Computed values

Within r2SCAN+SOC, a (10-11) slab of rhombohedral Sn3Pt2 (R-3c) (thickness t = 8.3 Å) (remark: doubtful) is found to have a density of electronic states g(E) within roughly 0.2 eV on either side of the Fermi level of 0.476 states/eV per atom.